Simulation summary

According to HSE06 hybrid DFT, Hg on Ge's site in rutile GeO2 (space group P42/mnm) (charge 0, spin 1, about D2h symmetry, nucleus: Ge with 6 O at 1.87 to 1.89 Å, 3.47 Å from the atom with the most spin, mean of 4 alike) (remark: the isotropic part lacks core polarization) has an isotropic ⁷³Ge hyperfine constant of 1.85 MHz and an anisotropic ⁷³Ge hyperfine coupling constant b (A∥ = a + 2b) of -0.09 MHz.
According to HSE06 hybrid DFT, Vac_Ge–Sb_Ge in diamond-cubic Ge (space group Fd-3m, cubic) (at the measured lattice, charge 0, spin 1/2, about Cs symmetry, nucleus: Ge with 3 Ge at 2.45 Å and 1 Sb at 2.66 Å, 6.06 Å from the atom with the most spin) (remark: the isotropic part lacks core polarization) has an isotropic ⁷³Ge hyperfine constant of -13.8 MHz and an anisotropic ⁷³Ge hyperfine coupling constant b (A∥ = a + 2b) of -1.65 MHz.